DFT results

product complex of the gas-phase reaction Ru(EtCp)2 + Si(NH2)4 → Ru(NHSi(NH2)3)(EtCp) + EtCpH, singlet; second reactant: a molecular model of an amino group; surface modeled: silicon nitride; EtCpH: 1-ethylcyclopentadiene
functional: PBE0-D3(BJ)//ωB97X-D3(BJ)
remark: not checked against measurements
enthalpy at 298 K relative to the separated reactants: 150.5 kJ/mol

otherwise clean Si(001)-2×1 at ε∥ = +3.0%, reaction BH2* → BH* + H* (decomposition of an adsorbed fragment; the group's H moves to a surface Si atom that is three or more bonds from its site, and its B atom bonds to a surface Si atom that is two bonds from its site) at the two atoms of one dimer (Si-BH2 and Si-H), 2.51 nm² surface cell
functional: HSE06-D3(BJ)//r²SCAN+rVV10
remark: r2SCAN+rVV10 missed its lab check on barriers; a bare dimer is flat rather than buckled in some state; a spin crossing wasn't calculated; on this stretched face a flat dimer may be lower; the surface rearranged as it relaxed
activation barrier: 2.12 eV